layered hexagonal (held flat) ZnO with Ca on 8.33% of the cation sites, clamped to the wurtzite phase's (0001) plane at -1% biaxial strain, one quasi-random Zn44Ca4O48 cell
functional: DFT-LDA
remark: not checked against measurements
energy relative to the wz film: 285.5 meV per formula unit

(Mg, Ti) co-doped layered hexagonal AlN with 16.7% Mg and 16.7% Ti on the cation sites, layers held flat, clamped to the wurtzite phase's (0001) plane at +2% biaxial strain, one quasi-random Al32Mg8Ti8N48 cell
functional: DFT-LDA
remark: not checked against measurements
energy relative to the wz film: 85.8 meV per formula unit

(Zn, Si) co-doped layered hexagonal AlN with 16.7% Zn and 16.7% Si on the cation sites, layers held flat, clamped to the wurtzite phase's (0001) plane at +2% biaxial strain, one quasi-random Al32Zn8Si8N48 cell
functional: DFT (PBEsol)
remark: not checked against measurements
energy relative to the wz film: 343.3 meV per formula unit